{"compound": "boundary diffusion of Ti in hcp Ru along the (10-11)[1-210] symmetric tilt boundary", "method": "r2SCAN", "remark": "this method missed its lab check", "segregation energy from the energetically most favorable site in bulk ruthenium (negative if exothermic) [eV]": -0.25}